Computed values

Compound	Symmetry	Case	experimental value	Functional	Result
Li3Y4MgSn4Bi4	P-4m2, No. 115	-	-	r2SCAN+rVV10	heat of formation -0.69 eV/atom
Be3SeS2	Imm2, No. 44	temperature: 300	-	Boltzmann equation in PET-MAD, on a structure that the potential relaxed and DFT didn't	off-diagonal fraction κOD/κL at 300 K (phonon Boltzmann transport, MLFF) 0.11 %; fractional four-phonon scattering rate Γ4/Γ_tot of heat-carrying phonons at 300 K from the Boltzmann transport equation (BTE) using an ML interatomic potential 4.0 %; phonon mean free path at 50% cumulative lattice thermal conductivity at 300 K (BTE, machine-learning potential) 211.7 nm; κ_lat (a axis, 300 K, MLIP-BTE) 55.86 W/(m K); bb component of the lattice thermal conductivity tensor at 300 K (BTE with MLIP force constants) 81.17 W/(m K); c-axis lattice thermal conductivity at 300 K from the Boltzmann transport equation with a machine-learned potential 57.04 W/(m K)
aluminum titanium oxide Al2TiO5	Pnma, No. 62	-	-	r2SCAN	ion-clamped dielectric constant 3.81; lowest optical phonon frequency ω_opt(Γ) 75 1/cm; maximum zone-center phonon frequency with LO-TO splitting 897 1/cm
BeGa2O4	I-42d	-	-	r2SCANh	calculated Eg^dir 4.57 eV; volumetric mass density 5.05 g/cm^3; E_compound − E_competing phases 44 meV atom⁻¹
mercury sulfide Hg8S	P-62m, No. 189	-	-	r2SCAN+rVV10	total magnetic moment per atom 0.00 μB/atom
molybdenum rhenium boride MoRe2B6	R-3m, No. 166	-	-	r2SCAN	attenuation length at a wavelength of 30.4 nm from time-dependent DFT 21.2 nm; attenuation length at a wavelength of 58.4 nm from time-dependent DFT 5.6 nm; reflectance at a wavelength of 30.4 nm from time-dependent density functional theory 0.83 %; reflectance at a wavelength of 58.4 nm from time-dependent density functional theory 47.3 %
V2Rh2Ge9	Imm2	-	-	HSE06	heat of formation -0.21 eV/atom
GeAt2	P-3m1, No. 164	-	-	r2SCAN+rVV10	total magnetic moment per atom 0.00 μB/atom
Ag2TiO3	P63cm	-	-	r2SCAN+U	calculated Eg^dir 1.37 eV; calculated Eg (with SOC) 1.35 eV
strontium tungsten oxide SrWO4	P21/c, No. 14	-	SrWO4 (I41/a): bulk modulus 64 GPa	r2SCAN+U	bulk modulus B 88 GPa
Li6SrCa6 intermetallic	Immm, No. 71	-	-	r2SCAN	mean atomic volume 34.4 Å³ per atom
Zn3GeP2Se2	I-42d, No. 122	-	-	Boltzmann equation in r2SCAN+rVV10	κL anisotropy (max/min) at 300 K from the r²SCAN phonon BTE 1.15; minimum principal component of κph(300 K) from the BTE at the r²SCAN level 9.40 W/(m K); mean relative spectral width of the phonon modes at 300 K from Boltzmann transport theory at the r²SCAN level 0.85 %; average lattice thermal conductivity at 300 K (r2SCAN+rVV10) 10.3 W/(m K)